DFT results

Calculations on a two-dimensional (2D) nanosheet of YbOBr (P4/nmm) (3 layers) with r2SCAN+D3(BJ) (remark: doubtful) yield an average distance from each atom to its closest neighbor of 2.501 Å, a vertical distance between the top and bottom atoms of 22.49 Å and an average layer-to-layer distance of 8.437 Å.

Calculations on Sb substituting for Se (site 1 of 3) in PdGeSe3 (C2/m) (1 in 18) with DFT-HSE06 yield a theoretical largest eigenvalue gap in the neighborhood of the Fermi level of 0.978 eV, a theoretical highest occupied to lowest unoccupied eigenvalue gap of 0.978 eV, a net spin magnetization integrated over the cell of 1 μ_B and a maximum local spin moment of 0.351 μ_B.

With GW (G₀W₀@r2SCAN), we obtain for RhLiNa<sub>2</sub>H<sub>6</sub>(110) surface (Fm-3m) (7.6 Å film) a theoretical lowest direct band-gap energy E<sub>dir</sub> of 5.281 eV.

Calculations on Au<sub>3</sub>Mg<sub>4</sub>As (R-3m) with PET-MAD-S 1.6 (machine-learned potential) yield a lowest zone-center optical phonon frequency (negative if imaginary) of 40.13 cm^-1.